Relaxed structures from a DFT study of (CH3)2NNH2 adsorbed on Ru(0001) precovered with 5.9 Cl per nm²

They can include metastable forms and reference structures, such as a clean host or a free molecule. Learned potentials proposed many of the starting structures, and made any amorphous part.

A slab (C2Cl6H8N2Ru64), relaxed in rev-vdW-DF2 with the first 32 atoms held:
82
Lattice="10.8425 0 0 -5.4212 9.3898 0 0 0 25" pbc="T T F"
Ru 0 1.565 6
Ru 2.711 1.565 6
Ru 5.421 1.565 6
Ru 8.132 1.565 6
Ru -1.355 3.912 6
Ru 1.355 3.912 6
Ru 4.066 3.912 6
Ru 6.777 3.912 6
Ru -2.711 6.26 6
Ru 0 6.26 6
Ru 2.711 6.26 6
Ru 5.421 6.26 6
Ru -4.066 8.607 6
Ru -1.355 8.607 6
Ru 1.355 8.607 6
Ru 4.066 8.607 6
Ru 1.355 0.783 8.138
Ru 4.066 0.783 8.138
Ru 6.777 0.783 8.138
Ru 9.487 0.783 8.138
Ru 0 3.13 8.138
Ru 2.711 3.13 8.138
Ru 5.421 3.13 8.138
Ru 8.132 3.13 8.138
Ru -1.355 5.477 8.138
Ru 1.355 5.477 8.138
Ru 4.066 5.477 8.138
Ru 6.777 5.477 8.138
Ru -2.711 7.825 8.138
Ru 0 7.825 8.138
Ru 2.711 7.825 8.138
Ru 5.421 7.825 8.138
Ru 0 1.561 10.26
Ru 2.716 1.573 10.276
Ru 5.42 1.565 10.261
Ru 8.14 1.554 10.271
Ru -1.349 3.917 10.279
Ru 1.352 3.912 10.286
Ru 4.064 3.909 10.274
Ru 6.782 3.907 10.271
Ru -2.7 6.253 10.267
Ru 0.004 6.265 10.278
Ru 2.721 6.261 10.268
Ru 5.417 6.252 10.267
Ru -4.06 8.605 10.266
Ru -1.349 8.613 10.26
Ru 1.37 8.59 10.29
Ru 4.052 8.605 10.291
Ru 1.336 0.798 12.313
Ru 4.058 0.769 12.308
Ru 6.793 0.798 12.31
Ru 9.507 0.782 12.334
Ru -0.012 3.096 12.33
Ru 2.735 3.136 12.347
Ru 5.441 3.128 12.323
Ru 8.125 3.115 12.311
Ru -1.346 5.453 12.346
Ru 1.372 5.521 12.338
Ru 4.081 5.459 12.298
Ru 6.762 5.497 12.309
Ru -2.706 7.822 12.312
Ru 5.432 7.798 12.305
Ru -0.036 7.854 12.321
Ru 2.721 7.781 12.401
Cl -0.019 1.448 14.294
Cl 6.792 2.327 14.277
Cl 6.711 6.981 14.267
Cl -1.195 8.815 14.327
N 1.564 5.997 14.438
H 4.174 5.816 14.626
N 2.493 7.134 14.616
Cl 3.027 3.173 14.7
Cl -1.341 5.074 14.68
H 0.628 6.206 14.83
H 1.94 5.152 14.917
H 0.996 8.545 15.135
C 3.714 6.603 15.25
H 4.422 7.426 15.372
C 1.931 8.151 15.534
H 2.66 8.969 15.601
H 3.467 6.158 16.231
H 1.767 7.71 16.534

A slab (C2Cl6H8N2Ru64), relaxed in rev-vdW-DF2 with the first 32 atoms held:
82
Lattice="10.8425 0 0 -5.4212 9.3898 0 0 0 25" pbc="T T F"
Ru 0 1.565 6
Ru 2.711 1.565 6
Ru 5.421 1.565 6
Ru 8.132 1.565 6
Ru -1.355 3.912 6
Ru 1.355 3.912 6
Ru 4.066 3.912 6
Ru 6.777 3.912 6
Ru -2.711 6.26 6
Ru 0 6.26 6
Ru 2.711 6.26 6
Ru 5.421 6.26 6
Ru -4.066 8.607 6
Ru -1.355 8.607 6
Ru 1.355 8.607 6
Ru 4.066 8.607 6
Ru 1.355 0.783 8.138
Ru 4.066 0.783 8.138
Ru 6.777 0.783 8.138
Ru 9.487 0.783 8.138
Ru 0 3.13 8.138
Ru 2.711 3.13 8.138
Ru 5.421 3.13 8.138
Ru 8.132 3.13 8.138
Ru -1.355 5.477 8.138
Ru 1.355 5.477 8.138
Ru 4.066 5.477 8.138
Ru 6.777 5.477 8.138
Ru -2.711 7.825 8.138
Ru 0 7.825 8.138
Ru 2.711 7.825 8.138
Ru 5.421 7.825 8.138
Ru 0.005 1.557 10.264
Ru 2.714 1.564 10.267
Ru 5.425 1.561 10.268
Ru 8.141 1.561 10.273
Ru -1.364 3.908 10.267
Ru 1.351 3.91 10.261
Ru 4.068 3.924 10.276
Ru 6.79 3.917 10.299
Ru 5.429 6.242 10.281
Ru -2.722 6.255 10.283
Ru 0.003 6.262 10.263
Ru 2.715 6.267 10.261
Ru -4.053 8.597 10.274
Ru -1.345 8.604 10.259
Ru 1.364 8.61 10.275
Ru 4.08 8.612 10.282
Ru 1.33 0.783 12.324
Ru 4.056 0.781 12.327
Ru 6.814 0.803 12.323
Ru 9.533 0.791 12.338
Ru -0.009 3.141 12.305
Ru 2.72 3.125 12.302
Ru 5.39 3.137 12.31
Ru 8.124 3.092 12.344
Ru -1.35 5.452 12.308
Ru 1.351 5.479 12.309
Ru 4.015 5.502 12.324
Ru -2.66 7.845 12.316
Ru -0.001 7.842 12.309
Ru 2.712 7.818 12.316
Ru 5.474 7.767 12.343
Ru 6.768 5.472 12.396
Cl 3.842 2.488 14.323
Cl -0.131 4.633 14.296
Cl -1.207 8.482 14.319
Cl 0.099 0.925 14.433
Cl 7.393 1.982 14.41
Cl 2.779 6.632 14.407
N 5.871 7.261 14.475
N 6.478 5.911 14.624
H 4.596 4.94 14.828
H -4.348 7.967 14.892
H -2.394 6.619 14.99
H 4.971 7.282 14.985
H 6.007 4.045 15.438
C 5.542 5.034 15.363
H -2.742 4.964 15.535
C -3.143 5.981 15.458
H 5.363 5.447 16.373
H -3.399 6.359 16.465

A slab (C2Cl6H8N2Ru64), relaxed in rev-vdW-DF2 with the first 32 atoms held:
82
Lattice="10.8425 0 0 -5.4212 9.3898 0 0 0 25" pbc="T T F"
Ru 0 1.565 6
Ru 2.711 1.565 6
Ru 5.421 1.565 6
Ru 8.132 1.565 6
Ru -1.355 3.912 6
Ru 1.355 3.912 6
Ru 4.066 3.912 6
Ru 6.777 3.912 6
Ru -2.711 6.26 6
Ru 0 6.26 6
Ru 2.711 6.26 6
Ru 5.421 6.26 6
Ru -4.066 8.607 6
Ru -1.355 8.607 6
Ru 1.355 8.607 6
Ru 4.066 8.607 6
Ru 1.355 0.783 8.138
Ru 4.066 0.783 8.138
Ru 6.777 0.783 8.138
Ru 9.487 0.783 8.138
Ru 0 3.13 8.138
Ru 2.711 3.13 8.138
Ru 5.421 3.13 8.138
Ru 8.132 3.13 8.138
Ru -1.355 5.477 8.138
Ru 1.355 5.477 8.138
Ru 4.066 5.477 8.138
Ru 6.777 5.477 8.138
Ru -2.711 7.825 8.138
Ru 0 7.825 8.138
Ru 2.711 7.825 8.138
Ru 5.421 7.825 8.138
Ru 0.008 1.559 10.273
Ru 2.716 1.558 10.263
Ru 5.422 1.575 10.279
Ru 8.135 1.574 10.285
Ru -1.355 3.912 10.261
Ru 1.36 3.913 10.269
Ru 4.082 3.911 10.284
Ru 6.775 3.899 10.291
Ru 5.422 6.25 10.275
Ru -2.699 6.256 10.269
Ru -0.001 6.256 10.279
Ru 2.711 6.263 10.268
Ru -4.064 8.607 10.263
Ru -1.351 8.602 10.265
Ru 1.363 8.594 10.265
Ru 4.069 8.612 10.262
Ru 1.377 0.799 12.323
Ru 4.073 0.755 12.313
Ru 6.757 0.782 12.307
Ru 9.486 0.757 12.326
Ru -0.021 3.138 12.318
Ru 2.699 3.085 12.306
Ru 8.15 3.148 12.339
Ru -1.349 5.466 12.327
Ru 1.389 5.496 12.328
Ru 4.022 5.492 12.328
Ru 6.777 5.49 12.318
Ru -2.726 7.806 12.314
Ru -0.005 7.833 12.317
Ru 5.436 7.821 12.313
Ru 2.744 7.857 12.323
Ru 5.416 3.137 12.395
Cl -1.342 3.996 14.28
Cl -4.012 7.059 14.274
Cl -0.11 9.288 14.293
Cl 1.891 1.971 14.392
Cl 2.693 5.493 14.426
Cl 3.481 9.04 14.4
N 5.176 3.236 14.585
H 4.415 3.925 14.678
H 4.79 2.344 14.945
H 7.402 1.97 15.051
N 6.261 3.691 15.436
C 7.007 2.534 15.907
H 5.175 5.346 16.155
H 6.377 1.854 16.523
H 7.852 2.884 16.513
C 5.719 4.473 16.545
H 6.561 4.838 17.148
H 5.04 3.879 17.194

A slab (C2Cl6H8N2Ru64), relaxed in rev-vdW-DF2 with the first 32 atoms held:
82
Lattice="10.8425 0 0 -5.4212 9.3898 0 0 0 25" pbc="T T F"
Ru 0 1.565 6
Ru 2.711 1.565 6
Ru 5.421 1.565 6
Ru 8.132 1.565 6
Ru -1.355 3.912 6
Ru 1.355 3.912 6
Ru 4.066 3.912 6
Ru 6.777 3.912 6
Ru -2.711 6.26 6
Ru 0 6.26 6
Ru 2.711 6.26 6
Ru 5.421 6.26 6
Ru -4.066 8.607 6
Ru -1.355 8.607 6
Ru 1.355 8.607 6
Ru 4.066 8.607 6
Ru 1.355 0.783 8.138
Ru 4.066 0.783 8.138
Ru 6.777 0.783 8.138
Ru 9.487 0.783 8.138
Ru 0 3.13 8.138
Ru 2.711 3.13 8.138
Ru 5.421 3.13 8.138
Ru 8.132 3.13 8.138
Ru -1.355 5.477 8.138
Ru 1.355 5.477 8.138
Ru 4.066 5.477 8.138
Ru 6.777 5.477 8.138
Ru -2.711 7.825 8.138
Ru 0 7.825 8.138
Ru 2.711 7.825 8.138
Ru 5.421 7.825 8.138
Ru 0 1.564 10.263
Ru 2.714 1.563 10.265
Ru 5.422 1.555 10.27
Ru 8.141 1.559 10.267
Ru -1.355 3.913 10.269
Ru 1.358 3.915 10.265
Ru 4.071 3.913 10.271
Ru 6.792 3.922 10.289
Ru 5.429 6.248 10.263
Ru -2.724 6.254 10.286
Ru 0.009 6.268 10.263
Ru 2.719 6.264 10.28
Ru -4.055 8.601 10.27
Ru -1.346 8.605 10.269
Ru 1.37 8.594 10.284
Ru 4.066 8.604 10.28
Ru 1.325 0.789 12.317
Ru 4.032 0.801 12.333
Ru 6.798 0.797 12.31
Ru 9.524 0.792 12.33
Ru 0.001 3.141 12.313
Ru 2.728 3.122 12.313
Ru 5.44 3.133 12.304
Ru 8.124 3.113 12.326
Ru -1.345 5.462 12.308
Ru 1.344 5.469 12.319
Ru 4.048 5.463 12.296
Ru -2.664 7.842 12.324
Ru -0.014 7.845 12.325
Ru 5.449 7.784 12.324
Ru 6.731 5.49 12.394
Ru 2.71 7.818 12.364
Cl 7.002 2.255 14.314
Cl 0 4.752 14.282
Cl 0.011 1.037 14.398
Cl 3.491 2.233 14.406
N 5.773 7.366 14.437
Cl -1.315 8.177 14.379
H 4.11 5.375 14.456
N 6.178 5.952 14.591
Cl 2.598 7.851 14.724
H -4.322 7.971 14.801
H 4.89 7.557 14.958
C 5.002 5.224 15.106
H 5.234 4.157 15.16
H -2.691 6.369 15.245
H 7.529 4.745 15.636
C 7.273 5.811 15.58
H 4.721 5.612 16.103
H 6.94 6.169 16.571

A slab (C2Cl6H8N2Ru64), relaxed in rev-vdW-DF2 with the first 32 atoms held:
82
Lattice="10.8425 0 0 -5.4212 9.3898 0 0 0 25" pbc="T T F"
Ru 0 1.565 6
Ru 2.711 1.565 6
Ru 5.421 1.565 6
Ru 8.132 1.565 6
Ru -1.355 3.912 6
Ru 1.355 3.912 6
Ru 4.066 3.912 6
Ru 6.777 3.912 6
Ru -2.711 6.26 6
Ru 0 6.26 6
Ru 2.711 6.26 6
Ru 5.421 6.26 6
Ru -4.066 8.607 6
Ru -1.355 8.607 6
Ru 1.355 8.607 6
Ru 4.066 8.607 6
Ru 1.355 0.783 8.138
Ru 4.066 0.783 8.138
Ru 6.777 0.783 8.138
Ru 9.487 0.783 8.138
Ru 0 3.13 8.138
Ru 2.711 3.13 8.138
Ru 5.421 3.13 8.138
Ru 8.132 3.13 8.138
Ru -1.355 5.477 8.138
Ru 1.355 5.477 8.138
Ru 4.066 5.477 8.138
Ru 6.777 5.477 8.138
Ru -2.711 7.825 8.138
Ru 0 7.825 8.138
Ru 2.711 7.825 8.138
Ru 5.421 7.825 8.138
Ru 0.012 1.553 10.293
Ru 2.702 1.564 10.291
Ru 5.425 1.562 10.268
Ru 8.14 1.564 10.257
Ru -1.356 3.913 10.268
Ru 1.369 3.9 10.268
Ru 4.064 3.907 10.265
Ru 6.782 3.912 10.273
Ru -2.708 6.257 10.26
Ru 0.01 6.261 10.269
Ru 2.717 6.267 10.274
Ru 5.425 6.252 10.27
Ru -4.056 8.616 10.285
Ru -1.357 8.601 10.265
Ru 1.352 8.594 10.272
Ru 4.069 8.615 10.27
Ru 4.085 0.745 12.313
Ru 6.804 0.793 12.302
Ru 9.464 0.808 12.329
Ru 2.734 3.132 12.343
Ru 5.407 3.142 12.316
Ru 8.126 3.115 12.315
Ru 0.024 3.152 12.312
Ru 4.066 5.449 12.319
Ru -1.333 5.469 12.315
Ru 1.345 5.471 12.311
Ru 6.807 5.492 12.323
Ru -2.719 7.774 12.318
Ru -0.014 7.847 12.33
Ru 2.733 7.823 12.327
Ru 5.38 7.831 12.311
Ru 1.365 0.776 12.402
Cl 8.059 1.665 14.29
Cl 4.12 3.825 14.296
Cl 0.057 4.73 14.266
Cl -3.334 6.587 14.404
Cl 4.032 7.628 14.394
Cl -0.477 9.091 14.398
N 1.576 0.539 14.593
H 2.511 0.112 14.663
H -4.508 9.21 14.94
H -0.479 1.988 15.201
N 1.572 1.695 15.476
C 0.235 1.853 16.02
H 3.567 1.431 16.1
C 2.563 1.515 16.536
H -0.076 0.972 16.627
H 0.214 2.748 16.654
H 2.357 0.621 17.164
H 2.54 2.41 17.172
